Computed values

[HSE06 + spin-orbit coupling] boron carbide (B4C) (Cm), holes in the valence band: Seebeck coefficient at 600 K (doping 1e+18 per cm³) = 527 μV/K, Seebeck coefficient at 600 K (doping 1e+19 per cm³) = 331 μV/K, Seebeck coefficient at 600 K (doping 1e+20 per cm³) = 154 μV/K, Seebeck coefficient at 600 K (doping 1e+21 per cm³) = 98 μV/K
[HSE06 + spin-orbit coupling] Ba2Bi2O5 (P21/c), holes in the valence band: Seebeck coefficient at 600 K (doping 1e+18 per cm³) = 698 μV/K, Seebeck coefficient at 600 K (doping 1e+19 per cm³) = 500 μV/K, Seebeck coefficient at 600 K (doping 1e+20 per cm³) = 306 μV/K, Seebeck coefficient at 600 K (doping 1e+21 per cm³) = 134 μV/K
[HSE06 + spin-orbit coupling] Ba2Ti3O8 (C2/m), holes in the valence band: Seebeck coefficient at 600 K (doping 1e+18 per cm³) = 776 μV/K, Seebeck coefficient at 600 K (doping 1e+19 per cm³) = 577 μV/K, Seebeck coefficient at 600 K (doping 1e+20 per cm³) = 380 μV/K, Seebeck coefficient at 600 K (doping 1e+21 per cm³) = 193 μV/K
[r²SCAN + spin-orbit coupling] Ge2As2Se5 (P-3m1), holes in the valence band (remark: The undoped crystal's own electrons and holes change the coefficient by 10 μV/K or more up to 10¹⁹ per cm³ at 600 K and up to 10¹⁹ at 900 K, and the second set's often at heavier doping and lower temperature too. Those values hang on the gap, and on giving electrons and holes the same relaxation time. r2SCAN usually makes a gap too narrow. HSE06 gives these bands a gap of 0.70 eV): Seebeck coefficient at 600 K (doping 1e+18 per cm³) = 296 μV/K, Seebeck coefficient at 600 K (doping 1e+19 per cm³) = 454 μV/K, Seebeck coefficient at 600 K (doping 1e+20 per cm³) = 271 μV/K, Seebeck coefficient at 600 K (doping 1e+21 per cm³) = 103 μV/K